First-principles data

Ba4SbAsCl2 (P2/m, No. 10) by r2SCAN+rVV10 -> cell volume per atom 37.5 Å³ per atom
NpKPo2 (R-3m, No. 166) by r2SCAN+rVV10 -> cell volume per atom 39.3 Å³ per atom